According to r2SCAN meta-GGA, johachidolite CaAlB3O7 (temp. 300 K) has a 100 × F_cubic/F_harmonic at classical thermal displacements of 10, a percent 4-phonon contribution to τ⁻¹ of heat-carrying phonons of 11 and a coherence contribution to lattice thermal conductivity in percent of 7. According to HSE06 with spin–orbit coupling, electrons in Zn4B6O12Se (space group I-43m) has a Seebeck coefficient S at T = 300 K and doping concentration 1e+18 cm⁻³ of -399 μV K⁻¹, a Seebeck coefficient S at T = 300 K and doping concentration 1e+19 cm⁻³ of -209 μV K⁻¹ and a Seebeck coefficient S at T = 300 K and doping concentration 1e+20 cm⁻³ of -67 μV K⁻¹.